Calculated properties

1. a Si dangling bond (backed by three N) with added Br near the interface of SiO2 on Si3N4, 6.8 Å into the amorphous Si3N4 from interface 1: HISS (remark: one site in one model; a lower structure may be missing; the passivant doesn't stay bonded at the defect; the defect moves or rebonds away from this site; a nearby site is lower; a lower state of another sort isn't counted; its rebonding leaves an atom further out short of a bond; the same calculation in HSE06 missed its lab check) defect level (+2/0) above E<sub>V</sub> of a-Si<sub>3</sub>N<sub>4</sub> 1.26 eV
2. Ru (space group Fm-3m), in compression along [111], other stresses relaxed: r2SCAN (remark: past the first instability in r2SCAN) σ<sub>true</sub> (compression positive) at compressive strain ε = 6% 44.0 GPa, σ<sub>true</sub> (compression positive) at compressive strain ε = 8% 60.1 GPa, σ<sub>true</sub> (compression positive) at compressive strain ε = 10% 75.8 GPa, σ<sub>true</sub> (compression positive) at compressive strain ε = 12% 89.5 GPa, σ<sub>true</sub> (compression positive) at compressive strain ε = 14% 97.7 GPa, σ<sub>true</sub> (compression positive) at compressive strain ε = 15% 97.6 GPa
3. heavily doped InGaZnO<sub>4</sub> (R3m) in which 1.4×10²¹ vanadium atoms per cm³ replace 11.1% of the indium atoms, crystal with Ga and Zn in separate layers, periodic array of neutral dopants, at the undoped r2SCAN lattice, site symmetry m, no spin-orbit coupling: TASK on r²SCAN geometries (remark: not checked against measurements; another form is close in energy, and other methods may prefer it; the relaxation didn't fully converge) theoretical second-lowest majority-spin in-gap impurity band, mean energy above the VBM 2.62 eV, theoretical lower band edge of the next-to-lowest majority-spin impurity band in the gap, above E<sub>V</sub> 2.61 eV, theoretical top of the second-lowest majority-spin impurity band in the band gap, measured from the valence-band maximum 2.63 eV, filled fraction of the second-lowest in-gap impurity band (majority spin) 0.0 %, V-projected weight of the second-lowest majority-spin impurity band within the bandgap 90 %, weight of the second-lowest majority-spin in-gap impurity band on the atoms neighboring V 5 %
4. β-Si3N4(10-10) with 4.5 NH2 and 4.5 NH per nm², band of the Si-N stretch of NH2 bonded to Si (2 modes per cell) at the reacting site before the step N-H* + SiMe3(NMe2) → N-SiMe3* + HNMe2, 1.3 nm² cell: HSE06-D3(BJ) (remark: such values missed their lab check in r2SCAN+rVV10) mean harmonic wavenumber weighted by IR intensity 850 1/cm
5. a-Al<sub>2</sub>O<sub>3</sub>/a-InGaZnO<sub>4</sub> stack, added In atom (bonded to 5 O at 2.01 to 2.13 Å; 5.1 Å into the amorphous Al2O3 from the interface) at In on Al's site (charge 0; 5.1 Å into the amorphous Al2O3 from the interface) in a stack: HSE06 ΔSCF (remark: atoms' shifts narrowly missed their lab check; one small model of the interface) difference of the In 3d binding energy from that of gaseous InCl3 (the solid's counted on a scale that puts the mean O 1s line of the amorphous Al2O3 at 531 eV, and the gas's from the vacuum level) -8.85 eV
6. [Pd(C<sub>5</sub>H<sub>7</sub>O<sub>2</sub>)(OH)(H<sub>2</sub>O)] in aqueous solution, square planar, singlet, ligand bound by 2 carbonyl O; ligand, in any protonation state: acetylacetonate: B3LYP-D4/C-PCM with no outer waters shortest bond length from Pd to the ligand's carbonyl O 1.983 Å, longest bond length from Pd to the ligand's carbonyl O 2.012 Å, Pd–O(hydroxide) bond distance 1.990 Å, Pd–OH₂ distance 2.101 Å
7. saddle point for the gas-phase WF<sub>6</sub> + CH<sub>3</sub>SH → W(CH<sub>3</sub>S)F<sub>5</sub> + HF protonolysis reaction, singlet path: ωB97X-D3(BJ) incipient H–F bond distance 1.13 Å, Mayer bond order of the developing hydrogen–fluorine bond 0.47
8. amorphous 1:2:1 indium-gallium-zinc oxide, H atom (neighbours Ga at 1.60 Å (which has 4 O), In at 2.08 Å (5 O); nearest O at 2.51 and 2.54 Å) at interstitial H (charge -1; as H on metal; nearest metals Ga at 1.6 Å, In at 2.1 Å, Zn at 2.9 Å, Zn at 3.4 Å and Zn at 3.4 Å): HSE06 on r²SCAN geometries (remark: such values missed their lab check, which had only other elements; a learned potential made the glass; usually not the lowest form at this charge; includes a lasting rearrangement of the glass) nuclear quadrupole coupling constant C_Q of ²H 0.091 MHz, asymmetry parameter of the nuclear quadrupole interaction 0.07
9. AlN:Bi (P63mc, [Bi] = 1.3×10²¹ cm⁻³, 2.78% of N sites), periodic array of neutral dopants, at the undoped r2SCAN lattice, no spin-orbit coupling: r2SCAN (remark: not checked against measurements) free-carrier-to-dopant ratio n<sub>free</sub>/N<sub>dop</sub> (carriers in host bands) 0.00
10. wurtzite GaN with Mg on 16.7% of the cation sites and Ta on 8.33% of the cation sites, stress-free, one quasi-random Ga36Mg8Ta4N48 cell, lowest unconstrained path found for polarization reversal in 48 formula units: LDA (remark: not checked against measurements) polarisation switching barrier 104.6 meV per formula unit
11. Zn interstitial in a-Ru<sub>80</sub>P<sub>20</sub>, relaxed from the largest voids, mean over sites: r2SCAN (remark: not checked against measurements; a learned potential made the glass) formation energy in the Zn-rich limit (bulk Zn reference) 0.49 eV
12. MnCl2(10-14), reaction MnH2* → Mn vacancy + MnH2(g) at a top Mn atom (originally bonded to 5 Cl), 1.58 nm² cell: r²SCAN+rVV10 (remark: not checked against measurements; a state may be metastable) energy to desorb the etch product 2.43 eV
13. 4H-SiC (space group P63mc), Be on Si's site next to interstitial H, 4H polytype, charge 0, spin 1/2, on the quasi-cubic site of Si, about C1 symmetry, nucleus: Si with 4 C at 1.87 to 1.90 Å, 1.87 Å from the atom with the most spin: r²SCAN on HSE06 geometries N↑ − N↓ in the atom's Voronoi cell 0.003 electrons
14. reaction Zr(C2H5)Cp2Cl* → Zr(C2H4)Cp2Cl* + H* on Al-terminated D023-ZrAl3(110): rev-vdW-DF2 (remark: this method puts whole depositions too far uphill) energy change of the surface reaction, each species adsorbed on its own -0.12 eV
15. gaseous chloromethane (CH3Cl), C atom (bonded to 3 H and Cl), isolated molecule: CCSD(T) with a fixed core hole on r²SCAN+rVV10 geometries XPS chemical shift of C 1s vs. C bonded to 4 H in CH<sub>4</sub>(g) 1.60 eV
16. SiH<sub>3</sub>CH<sub>3</sub>/C54-TiSi<sub>2</sub>(111) (Si termination, C<sub>6</sub>H<sub>6</sub> precoverage 1.7 nm⁻²), 1.82 nm² cell: r²SCAN+rVV10//rev-vdW-DF2 (remark: the same calculation in rev-vdW-DF2 missed its lab check on clean surfaces; an adsorbed state may be short-lived; the clean surface's cell may differ in width; it binds differently on the clean surface) change in adsorption energy relative to the clean surface (positive = weaker binding) -0.04 eV
17. SiO<sub>2</sub>/4H-SiC(11-20), C atom (bonded to 4 Si at 1.85 to 2.15 Å; 3.0 Å from the defect's centre; 3.8 Å into the 4H-SiC from the interface) at a C vacancy (charge -2; 6.9 Å into the 4H-SiC from the interface) in a stack: PBEsol ΔSCF on HSE06 geometries (remark: atoms' shifts narrowly missed their lab check; one small model of the interface) C 1s binding energy shift with respect to the same atom without the defect -1.35 eV, C 1s chemical shift due to initial-state effects, relative to the same atom in the defect-free system -1.14 eV, final-state contribution to the C 1s core-level shift relative to the same atom without the defect -0.21 eV
18. amorphous SiO2 with 4.1 OH per nm², etch step (*O)3SiF + CF4(g) → (*O)2SiF2 + *OCF3 (CF4 breaking the Si-O back bond), at the Si that starts bonded to F at 1.58, O at 1.60, O at 1.61 and O at 1.63 Å, whose 1.63 Å bond breaks, 1.45 nm² cell: HSE06-D3(BJ)//r²SCAN+rVV10 (remark: one patch of a glass that a learned potential made; one site of one small amorphous model; the reference surface relaxed to a lower form; the surface is metastable, as it has a lower form) theoretical band gap of the thin slab before the reaction step, including surface states 7.36 eV, slab HOMO energy vs. vacuum before the reaction step -9.27 eV, E<sub>LUMO</sub> (slab, before reaction, vs. vacuum) -1.91 eV, theoretical transition-state bandgap of the thin slab with surface states 3.15 eV, theoretical thin-slab band gap including surface states with the products adsorbed 7.35 eV
19. ZrSiO<sub>4</sub> in non-crystalline form, reaction Si-O + NH3 → Si-NH2 + H-O of one molecule with one Si-O bond, at one 1.64 Å bond picked as typical, with the attacked Si bonded to 4 O, and the leaving O to 1 Si and 2 Zr at angles of 113° and 132° to the bond: r²SCAN on r²SCAN+rVV10 geometries (remark: barely checked against measurements; a learned potential made the glass; other bonds change too; probably about 0.2 eV too low, to judge by coupled cluster on molecules; the search is unsure in glasses with a metal) E(TS) − E(free molecule) − E(empty glass) 2.30 eV
20. N<sub>2</sub>H<sub>4</sub>* → 2 NH<sub>2</sub>* on Cp-precovered Rh(111) (1.3 Cp/nm²), 1.57 nm² cell: harmonic transition-state theory on r²SCAN+rVV10//rev-vdW-DF2 (remark: the same calculation in rev-vdW-DF2 missed its lab check on clean surfaces' barriers; the slab's lower magnetic state isn't used) log10 of the rate constant of the forward reaction in s⁻¹ at 200 °C 9.4, log10 of the rate constant of the forward reaction in s⁻¹ at 300 °C 10.1, log10 of the rate constant of the forward reaction in s⁻¹ at 400 °C 10.6, log10 of the reverse rate coefficient in s⁻¹ per surface site at 300 °C, for unit coverages of the reacting species -3.9
21. monoclinic HfO<sub>2</sub>, N<sub>i</sub>-Ta<sub>Hf</sub> pair, charge -3, spin 1/2, about C1 symmetry, nucleus: Hf with 7 O at 2.03 to 2.60 Å and 1 N at 2.23 Å, 3.42 Å from the atom with the most spin: PBEsol on HSE06 geometries (remark: hardly checked against measurements for such a metal; the isotropic part lacks core polarization) ¹⁷⁷Hf Fermi contact hyperfine interaction 104 MHz, ¹⁷⁷Hf anisotropic hyperfine parameter b (A∥ = a + 2b) -1.03 MHz
22. Ga on As's site near the interface of pseudomorphic Al0.25Ga0.75As on GaAs(001), 0.9 Å into the GaAs from interface 1, at a site bonded to 4 Ga: r2SCAN (remark: one site in one model; one charge is only metastable; not converged with the cell's size; the same calculation in HSE06 missed its lab check) (+1/0) charge transition level above the VBM of GaAs -0.13 eV
23. hydroxylated (0001) surface of hexagonal La<sub>2</sub>O<sub>3</sub> with 10.0 OH groups per square nanometer, band of the O-H stretch of OH bonded to three La (the lower in wavenumber of 2 such; one mode per cell) at the reacting site before the step O-H* + O-HfCl3* → (O)2HfCl2* + HCl (earlier: HfCl4 binds at O-H and loses Cl as HCl), 1.2 nm² cell: PBEsol (remark: not checked against measurements; one of several forms of this termination; rough, from few k-points) in-plane IR intensity per cell (x + y) 46 km/mol
24. Cl diffusion along the Σ7 (321)[-111] symmetric tilt grain boundary in bcc Mo: r2SCAN (remark: this method missed its lab check) Q along [-111] (formation + migration) 0.65 eV, Q along [1-45] (formation + migration) 3.15 eV, activation energy in the easiest direction minus the bulk value -2.42 eV, segregation-corrected activation energy difference, Q<sub>gb</sub> + E<sub>seg</sub> − Q<sub>bulk</sub> (easiest direction) -4.63 eV
25. bare wurtzite ZnO(10-10), surface Zn atom (bonded to 3 O, and to Cl of the adsorbate; 0.2 Å below the adsorbate-free surface's top heavy atom) beside the adsorbed product of the step Si2Cl6 → SiCl3* + SiCl3* (SiCl3 = trichlorosilyl), coverage 0.75 per nm²: HSE06 ΔSCF on r²SCAN+rVV10 geometries (remark: its lab check passed, but had no case like this; the product may have lower forms) Zn 2p3/2 CLS relative to the substrate component 0.87 eV
26. uncoated RuAl(110) substrate, ordered monolayer of the phosphonic acid C18H39O3P (R-PO(OH)2 → RPO3H* + ½ H2, R = octadecyl): r²SCAN+rVV10 on rev-vdW-DF2 geometries (remark: this kind of calculation missed its lab check; r2SCAN+rVV10's magnetism here may be an artefact) molecular surface concentration (3.19 or 3.99, whichever has the lower energy per molecule) 3.19 molecules/nm²
27. rock-salt PbSe, point defect Ir<sub>Pb</sub>, in the growth that favours it most, with chemical potentials relative to the elements of 0 eV for Ir and -0.71 eV for Pb: r²SCAN+rVV10 with HSE06 band edges + a hydrogenic model with r²SCAN's band mass (remark: not checked against measurements) energy of formation for net charge 0 with the electron chemical potential at the VBM 2.29 eV
28. bare GaAs(110), reacted Cl2 (split into Cl (on As) and Cl (on Ga)), coverage 0.74 per nm²: r²SCAN on r²SCAN+rVV10 geometries (remark: other products may be lower) change in the vacuum energy level from the adsorbate-free to the adsorbate-covered surface 0.44 eV
29. fluorinated alpha-Al<sub>2</sub>O<sub>3</sub>(0001), 10.2 F/nm², ligand transfer F* + Zn(CH3)2 → CH3* + ZnF(CH3), which hands CH3 to a top Al atom (originally bonded to 2 O and 2 F), 1.37 nm² cell: rev-vdW-DF2//r²SCAN+rVV10 (remark: r2SCAN+rVV10 missed its lab check on barriers; the starting site has a lower form) intrinsic activation energy (relative to the adsorbed reactant) 0.11 eV, energy of the TS referenced to the separated reactants -0.33 eV, reverse activation barrier relative to the adsorbed products 0.06 eV
30. W (space group Im-3m), randomly distributed Hf_W substitutional defects, 3.0 per 100 lattice sites, atoms at rest, averaged over directions: LDA + Kubo-Greenwood on PBEsol geometries (remark: the extrapolation to zero broadening is over 20% unsure; spin-orbit coupling, which is left out, would probably raise it) residual resistivity ρ<sub>0</sub> 3.8 μΩ·cm, concentration-normalised residual resistivity of the defects 1.3 μΩ cm per % of sites
31. an adatom of Ta on free-standing monolayer 2H-MoS2: rev-vdW-DF2 (remark: the adatom has sunk in, nearly as a split interstitial; the same atoms are lower as another defect; such values missed their lab check) E(0/-) - E<sub>VBM</sub> 1.71 eV, E<sub>CBM</sub> - E(0/-) 0.01 eV, CTL (0/-1) w.r.t. vacuum -4.45 eV
32. bond scission in CH<sub>2</sub>OH* yielding CHOH* + H* on Si-terminated HfSi(210) (axes chosen so that b < c < a): rev-vdW-DF2 (remark: this method missed its lab check) activation energy (E<sub>a</sub>) relative to the adsorbed reactant state 0.80 eV